Crystal  Space group  Theory  Result
CaLuMg2Ni8  R3m  r2SCAN  average volume per atom 13.7 Å³ per atom
EuBe2N2  I4/mcm, No. 140  r2SCAN  largest local moment 6.74 μ_B; magnetization 1.43 T; unsigned degree of spin polarisation at EF 98 %; energy of the lowest non-ferromagnetic order relative to the ferromagnetic state 2 meV per magnetic atom
PaTaO5  C2/c, No. 15  r2SCAN+rVV10  calculated density 8.28 g/cm3; cohesive energy 7.72 eV atom⁻¹
AgBiOBr2  P4/nmm, No. 129  r2SCAN+rVV10  calculated density 7.42 g/cm3; cohesive energy 3.24 eV atom⁻¹